Compound & Space group & Functional & Result \\
\hline
triclinic ordered Hf$_{0.875}$Ti$_{0.125}$O$_{2}$ & P1 & r²SCAN+SOC & spin splitting ΔE$_{VB}$ 3 meV; spin-splitting parameter α of the valence band 0.06 eV Å; spin-orbit-induced spin splitting in the conduction band 7 meV \\
rhombohedral Y$_{3}$Ag$_{4}$AsS$_{8}$ & R$\bar{3}$m & r²SCAN+SOC & spin splitting ΔE$_{VB}$ 0.00 meV; spin-splitting parameter α of the valence band 0.00 eV Å; spin-orbit-induced spin splitting in the conduction band 0.00 meV; conduction-band spin-splitting constant α 0.00 eV Å \\